Ta6InSn (space group Pm-3) was studied in PBEsol (remark: doubtful: the cell and its end members may not have kept one structure), where its ΔE_mix vs. Pm-3n Ta3Sn and Pm-3n Ta3In equals 4.655 meV/atom.
TlHClBr(010) (space group Cm, no. 8) (15.0 Å thin film) was studied in r²SCAN (remark: doubtful: it includes the strain energy of another functional's geometry), where its surface formation energy equals 0.07 J/m².
LaPtAlSi2 (space group I4mm, no. 107) was studied in r2SCAN+SOC, where its formation energy equals -0.87 eV/atom.
Ag6Cu (space group R-3, no. 148) was studied in PBEsol, where its volume per atom equals 16.0 A^3/atom.
A substitutional oxygen impurity at the nitrogen site (O_N) (site 2 of 4) in ScGa3Al2N6 (space group R3, no. 146) (1-in-24 replacement) was studied in MGGAC, where its calculated largest Eg near the Fermi energy equals 3.179 eV and its calculated highest occupied to lowest unoccupied eigenvalue gap equals 0.000 eV.
In substituting for Zn in KZnSb (space group P-6m2) (1 in 8) was studied in LDA (remark: doubtful: it includes the strain energy of another functional's geometry), where its energy of substitution equals 0.66 eV.
A neutral zirconium-on-scandium antisite defect (Zr_Sc) (site 1 of 2) in Sc4ZrCu5 (space group P4/mmm, no. 123) (relative to the pure elements, supercell of 40 atoms) was studied in PBEsol, where its energy of formation equals 0.22 eV.
Within rev-vdW-DF2, a neutral B interstitial in Ca3AuAl3Ge2 (space group P31m) (27-atom cell, from the pure elements) (remark: doubtful: it includes the strain energy of another functional's geometry) is found to have an energy of formation of 1.94 eV.
Fe5As(010) (space group Cmmm, no. 65) (17.8 Å thin film) was studied in BEEF-vdW (remark: doubtful: it includes the strain energy of another functional's geometry), where its surface formation energy equals 2.70 J/m².
MgZr5ScSn (space group Amm2) was studied in r²SCAN, where its formation energy equals -0.20 eV/atom.
Within r²SCAN, Y2Sb (space group I4/mmm, no. 139) is found to have a volume per atom of 28.0 A^3/atom.
Within PBEsol, Sc2C3N6 (space group C2/m) is found to have a mean high-frequency relative permittivity of 5.902 and a direction-averaged n(0) of 2.429.
A substitutional phosphorus impurity at the oxygen site (P_O) (4-fold site) in CaGeO3 perovskite (space group Pnma, no. 62) (1-in-24 replacement) was studied in PBEsol, where its energy of substitution equals 7.35 eV.
MgIrP (space group P-62m, no. 189) was studied in optPBE-vdW, where its electronic density of states near the Fermi level (within about 0.4 eV) equals 0.289 states/eV per atom.
A substitutional silver impurity at the rhodium site (Ag_Rh) (site 2 of 3) in Sr2Rh4NiSb3 (space group C222, no. 21) (1-in-12 replacement) was studied in PET-OMat-S (machine-learned potential), where its energy of substitution equals 1.07 eV.
Ga2S3 (space group Cm) was studied in WC, where its calculated band-gap energy equals 1.32 eV. As measured, Ga2S3 (Cc) has a band gap of 3.4 eV.